r²SCAN+rVV10 run on otherwise clean Si(001)-(2×1) surface, band of the bend of SiH bonded to three Si (2 modes per cell) at the reacting site before the step H* + H* → H2(g) (at neighbouring atoms of two dimers in one row (Si-H and Ge-H)), 2.4 nm² surface cell (remark: not checked against measurements; this method's intensities are noisy on Si and Ge, and weak ones by twofold or more) finished: infrared intensity (per cell, field normal to the surface) = 0.1 km/mol
DFT (PBEsol) run on amorphous SiO2 with 4.1 OH per nm², band of the Si-O stretch of OH bonded to Si (mixed with the bend of OH bonded to Si; the higher in wavenumber of 2 such; one mode per cell) at the reacting site before the step O-H* + O-SiH3* → (O)2SiH2* + H2 (earlier: SiH3(NiPr2) binds at O-H and loses NiPr2 as HNiPr2), 1.5 nm² cell (remark: not checked against measurements; one small patch, and a learned potential made the glass) finished: infrared intensity (per cell, field normal to the surface) = 130 km/mol